DFT results

Calculations on orthorhombic ordered Cs1.5Rb0.5IrClBr5 (Pmm2, no. 25) with PBEsol yield a magnetic moment of 0.11 μB per atom.